Simulation summary

[HSE06+D3] monoclinic CdHg₂Te₃ [No. 9]: computed band gap = 0.59 eV
[r2SCAN+rVV10] monoclinic Bi₃SbTe₂ [No. 15], (0 1 0) surface: surface energy = 0.33 J/m²
[r²SCAN] GdInO3 [Pnma], (001) surface: surface energy = 1.36 J/m²
[r²SCAN] rhombohedral NiBa₃O₄ [No. 167], (101̄4) surface: surface energy = 0.68 J/m²
[Boltzmann equation in r2SCAN, with Mg's mass set to 112.4] tetragonal AlGaMgTe₄ [No. 82], temperature: 300, mass of: Mg, mass: 112.4: mean lattice thermal conductivity at 300 K by the Boltzmann equation in r2SCAN, with one element's mass changed = 3.92 W/(m K), lattice thermal conductivity in its best direction at 300 K by the Boltzmann equation in r2SCAN, with one element's mass changed = 4.49 W/(m K), lattice thermal conductivity in its worst direction at 300 K by the Boltzmann equation in r2SCAN, with one element's mass changed = 3.64 W/(m K), ratio of the best direction's lattice thermal conductivity to the worst's at 300 K by the Boltzmann equation in r2SCAN, with one element's mass changed = 1.23, mean lattice thermal conductivity with one isotope of each element at 300 K by the Boltzmann equation in r2SCAN, with one element's mass changed = 4.01 W/(m K), mean width of the phonons, as a share of their frequency, at 300 K by the Boltzmann equation in r2SCAN, with one element's mass changed = 0.95 %
[r2SCAN+U] CaMnSnO4 [Pnma], (013) surface: surface energy = 0.74 J/m²
[r2SCAN+U+rVV10] orthorhombic Fe₂Sr₂O₅ [No. 46]: density = 5.03 g/cm³, energy above competing phases = -17 meV/atom
[Boltzmann equation in r2SCAN] orthorhombic ZrY₂O₅ [No. 62]: share of the lattice thermal conductivity that is tunnelling between modes at 300 K by the Boltzmann equation in r2SCAN = 10.01 %, ratio of the lattice thermal conductivity in r2SCAN at 300 K in the best direction to that in the worst = 1.31, lattice thermal conductivity in r2SCAN at 300 K in the worst direction = 5.85 W/(m K), mean width of the phonons, as a share of their frequency, in r2SCAN at 300 K = 1.9 %, mean lattice thermal conductivity at 300 K by the Boltzmann equation in r2SCAN = 6.76 W/(m K)